DFT results

[r²SCAN] amorphous InGaZnO4 of low density (5.53 g/cm³), In atom (with a share of the trapped electrons; neighbours O at 2.14, 2.20, 2.20 and 2.47 Å; nearest metal Ga at 2.60 Å; 1.71 Å from the defect) at an O vacancy (charge 0; the missing O was bonded to 1 In and 2 Ga; nearest metals Ga at 1.5 Å, In at 1.7 Å, Ga at 2.5 Å, Zn at 3.3 Å and In at 3.4 Å) (remark: such values missed their lab check, which had only other elements; a learned potential made the glass): quadrupole coupling C_Q of ¹¹⁵In = 371 MHz, field-gradient asymmetry η = 0.30